First-principles data

xanthiosite (Ni3As2O8) by r²SCAN+U -> formation energy per atom -1.41 eV per atom [experimental value: Ni3As2O8 (phase not stated): formation enthalpy -1849.3 kJ/mol, or -1.4744 eV/atom (298.15 K)]
Pt6BaLi6 [Immm] by DFT (r2SCAN) -> formation energy per atom -0.68 eV per atom
SnGa4Sb2Se [I-4] by r²SCAN+rVV10 -> formation energy per atom -0.21 eV per atom
Al2S3 [R-3c] by hybrid DFT (HSE06) -> formation energy per atom -1.17 eV per atom [experimental value: Al2S3 (P61): formation enthalpy -172.9 kcal/mol (298 K, combustion microbomb calorimetry)]
CuMg3Sc4 [P4/mmm] by vdW-DF-cx -> formation energy per atom -0.08 eV per atom
ordered ZnTe0.5S0.5 [Cm] by hybrid DFT (HSE06) -> formation energy per atom -0.75 eV per atom
Ca2SnO4 [Pbam] by PBE0 -> formation energy per atom -2.55 eV per atom
Hf2Ca3O7 [Cmc21] by DFT (r2SCAN) -> formation energy per atom -3.56 eV per atom
BeSe [P63/mmc] by DFT (r2SCAN) -> formation energy per atom -0.37 eV per atom
In2Sr3P4 [C2/c] by DFT (r2SCAN) -> formation energy per atom -1.01 eV per atom
FeCaF5 [P21/c] by DFT (r2SCAN) -> formation energy per atom -3.30 eV per atom
VDy2O5 [Pnma] by r²SCAN+U -> formation energy per atom -3.51 eV per atom
ordered LaSe1.75S0.25 [P1] by DFT (r2SCAN) -> formation energy per atom -2.04 eV per atom
TiZnN2 [Pna21] by hybrid DFT (HSE06) -> formation energy per atom -0.97 eV per atom
CaAu4Ge2 [C2/m] by DFT (r2SCAN) -> formation energy per atom -0.35 eV per atom
wadeite-type ZrRb2Si3O9 by DFT (r2SCAN) -> formation energy per atom -3.07 eV per atom
TaTmSr2O6 [Imm2] by DFT (r2SCAN) -> formation energy per atom -3.47 eV per atom
Nb2Sn3ZnO9 [Cm] by DFT (r2SCAN) -> formation energy per atom -2.07 eV per atom
K2WO8 [R-3c] by r²SCANh -> formation energy per atom -1.21 eV per atom
CdClF [R-3m] by r²SCAN+rVV10 -> formation energy per atom -1.98 eV per atom
MgKAsO4 [Pna21] by DFT (r2SCAN) -> formation energy per atom -2.12 eV per atom
Y2O4 [C2/m] by PBE0 -> formation energy per atom -3.09 eV per atom
InAg2Y6 [Immm] by DFT (r2SCAN) -> formation energy per atom -0.28 eV per atom
BaRuGe [P4/nmm] by DFT (r2SCAN) -> formation energy per atom -0.51 eV per atom